Computed values

beta-Si3N4, N-site P (PN), Wyckoff letter h, multiplicity 6, 3-fold coordinated by Si, mean bond length 1.74 Å by DD-RSH-CAM → transition level above valence band (+1/0) 1.51 eV, transition level below conduction band (+1/0) 5.37 eV, transition level above valence band (0/-2) 5.73 eV, transition level below conduction band (0/-2) 1.15 eV
Ru (P63/mmc), dissolved Ti by RPBE on r²SCAN geometries (remark: the same calculation in r2SCAN missed its lab check on differences between solutes) → equilibrium activation energy of diffusion by vacancies, from its most stable site 4.66 eV
HfZrO4 (Pc), N on O's site, polar orthorhombic phase, Hf and Zr in alternate (001) planes, charge +1, at a 3-fold site of O, C1 symmetry, local vibrational mode: the only one by DFT (r2SCAN) (remark: may lie within the host's longitudinal optical band) → share of the mode's kinetic energy (on the defect's N) 0.44, share of the mode's kinetic energy (on an O 1.54 Å from the defect's N) 0.30
Si(111) with each topmost Si atom capped by a single H, band of the twist of CH2 bonded to C and N (3 modes per cell) at the reacting site after the step Si-H* + Hf(NEtMe)4 → Si-Hf(NEtMe)3* + HNEtMe, 1.2 nm² per periodic cell by rev-vdW-DF2 (remark: the product may have lower forms) → harmonic wavenumber (intensity-weighted mean) 1291 cm-1
Br-covered Ir(111) at a coverage of 7.9 Br atoms/nm², starting from the clean surface, 0.76 nm² slab cell by r²SCAN+rVV10 → mean Bader charge (added Br bonded to 3 Ir, in an fcc hollow) -0.10 e, mean Br-Ir bond length (added Br bonded to 3 Ir, in an fcc hollow) 2.536 Å
tetragonal (P42/nmc) HfO2 with Be on 3.12% of the cation sites and compensating vacancies on 1.56% of the O sites, clamped to the polar phase's (111) plane at 0% biaxial strain, in its own lowest orientation, one quasi-random Hf31BeO63 cell by r²SCAN+rVV10 (remark: the tetragonal cell is distorted, and is tetragonal only on average) → density 10.260 g/cm³, effective polar phonon frequency 206 cm-1
molybdenum–rhodium neutral-atom pair in isolation, lowest-lying state found, classical elastic scattering, repulsive part of the interaction, vs. relative kinetic energy by scalar-relativistic MP2 (remark: not checked against measurements; less sure, as one determinant describes the pair poorly; far from CCSD(T), as second order isn't enough) → momentum-transfer cross section (at 100 eV) 4.43 Å², momentum-transfer cross section (at 300 eV) 3.00 Å², momentum-transfer cross section (at 1000 eV) 1.78 Å², momentum-transfer cross section (at 3000 eV) 0.957 Å²
reaction of NH2O⁻(aq) with the low-k SiOCH model cluster Si(OH)3-CH3 that cleaves the Si–C bond, 3 extra explicit H2O, [etchant] = 1 M, associative pathway by LC-ωPBE-D3(BJ)/SMD//B3LYP-D4 (remark: this method missed its lab check; B3LYP-D4 and ωB97M-V disagree, so the saddle may be misplaced) → Gibbs energy barrier at 25 °C (largest rise from the reactants or any minimum reached first) 145.6 kJ/mol, log10 of the Eyring rate per bond in s⁻¹ (25 °C, 1 mol/L of etchant) -12.7
tungstenite (WS2) (P63/mmc), interstitial B atom (B_i) by hybrid DFT (HSE06) (remark: a lower state may be missing; this method missed its lab check) → highest stable charge 1 e, lowest stable charge -1 e
H adsorbed on clean RuAl(110), coverage 12.0 nm⁻², 1.00 nm² slab cell by r²SCAN+rVV10 (remark: from a provisional projection; r2SCAN+rVV10's magnetism here may be an artefact) → mean ICOHP of the intact back bonds to Al before the modification (surface Ru bonded to 2 H of the added atoms) -1.94 eV, mean ICOHP of the intact back bonds to Al after the modification (surface Ru bonded to 2 H of the added atoms) -1.77 eV
gas-phase dissociation GaCl2(NHtBu) → GaCl2 + NHtBu by PBE0-D3(BJ)//ωB97X-D3(BJ) (remark: not checked against measurements) → bond dissociation energy at 0 K 3.31 eV
gaseous Mo(C2H4)(CO)4⁻, doublet, anion of: tetracarbonyl(ethylene)molybdenum by ωB97X-D3(BJ) → lowest Hirshfeld spin population on one carbonyl ligand -0.03, highest Hirshfeld spin population on one carbonyl ligand 0.23